Simulation summary

When monoclinic FrTiTe$_{2}$ (francium titanium telluride) (C2/c, No. 15) is calculated with r2SCAN+rVV10, the unsigned on-site spin magnetic moment (Ti, w/ SOC) is 0.89 μ_B and the total spin magnetic moment with spin-orbit coupling is 1.00 μB per formula unit.
When D019 Co$_{3}$Pt (P6$_{3}$/mmc, No. 194) is calculated with r2SCAN meta-GGA, the single-crystal elastic constant C11 is 353 GPa, the single-crystal elastic constant C12 is 184 GPa, the single-crystal elastic constant C13 is 142 GPa, the single-crystal elastic constant C33 is 425 GPa and the single-crystal elastic constant C44 is 93.1 GPa.
We ran r2SCAN meta-GGA on Ho2Zn17 (P63/mmc) and found that its resistivity × MFP, worst axis is 21.5 ×10⁻¹⁶ Ω m².
When Ba3Y2WO9 (Immm) is calculated with r2SCAN meta-GGA, the shortest W–O bond length is 1.93 Å, the shortest Y–O bond length is 2.11 Å and the shortest Ba–O bond length is 2.86 Å.
When monoclinic C$_{14}$H$_{11}$Cl$_{2}$NO (Cc, No. 9) is calculated with r2SCAN+rVV10, the average atomic basin volume of carbon from Bader analysis is 10.1 Å³, the average atomic basin volume of hydrogen from Bader analysis is 6.2 Å³, the average atomic basin volume of oxygen from Bader analysis is 16.5 Å³, the average atomic basin volume of nitrogen from Bader analysis is 14.0 Å³ and the average atomic basin volume of chlorine from Bader analysis is 29.8 Å³.
We ran r2SCAN meta-GGA on orthorhombic Ba$_{2}$SnGe$_{2}$ (barium tin germanide) (Cmmm, No. 65) and found that its resistivity × MFP, worst axis is 35.6 ×10⁻¹⁶ Ω m².
When triclinic C$_{28}$H$_{26}$FeN$_{4}$O$_{18}$ (P$\bar{1}$, No. 2) is calculated with HSE06 hybrid DFT, the computed spin-resolved band gap (one channel) is 2.64 eV.
We ran HSE06 hybrid DFT on rhombohedral ClF$_{2}$Ni (R$\bar{3}$m, No. 166) and found that its computed E$_{g}$ is 0.00 eV.
We ran r2SCAN meta-GGA on tetragonal Co$_{3}$Ga$_{2}$Al intermetallic (P4/mmm, No. 123) and found that its ε″ (interband, 0.5 eV) is 23, its ε″ (interband, 0.75 eV) is 21, its ε″ (interband, 1 eV) is 22, its ε″ (interband, 1.25 eV) is 22, its ε″ (interband, 1.5 eV) is 19 and its ε″ (interband, 2 eV) is 16.
We ran r2SCAN meta-GGA on LaRuAl4Ge2 (P4/mmm) and found that its unscreened Drude plasma frequency ħω_p is 3.09 eV, its lowest principal unscreened plasma frequency is 2.28 eV, its lowest plasmon energy is 15.48 eV, its absorptance averaged over the solar spectrum in the opaque limit is 43 %, its visible transmittance T$_{vis}$ at a film thickness of 10 nm is 21 % and its hyperbolic spectral bandwidth Δ(ħω) is 0.00 eV.
When cubic TiCoIrSn intermetallic (F$\bar{4}$3m, No. 216) is calculated with r2SCAN meta-GGA, the magnetization M is 0.50 Bohr magnetons per atom.
We ran r2SCAN meta-GGA on trigonal Rb$_{3}$AgCd$_{2}$F$_{9}$ (rubidium silver cadmium fluoride) (P$\bar{3}$m1, No. 164) and found that its electron occupation of the 4p subshell per rubidium atom is 6.0, its normalized first moment of the occupied Rb 4p projected density of states about E$_{F}$ is -9.36 eV, its electron occupation of the 4d subshell per silver atom is 9.4, its normalized first moment of the occupied Ag 4d projected density of states about E$_{F}$ is -2.77 eV, its electron occupation of the 4d subshell per cadmium atom is 9.9 and its normalized first moment of the occupied Cd 4d projected density of states about E$_{F}$ is -6.54 eV.